We ran HSE06 on S_O in IGZO in P2/m, #10 (Ga and Zn ordered in rows, charge +3, spin 1/2, on the O site with 3 In and 1 Zn at a mean 2.12 Å, about C1 symmetry, nucleus: Zn with 3 O at 1.85 to 1.99 Å and 1 S at 2.37 Å, 2.37 Å from the atom with the most spin) (remark: this charge is never the stable one; the sign means little, as η is near 1) and found that its quadrupole coupling eQVzz/h of ⁶⁷Zn is 40.7 MHz and its field-gradient asymmetry η is 0.92.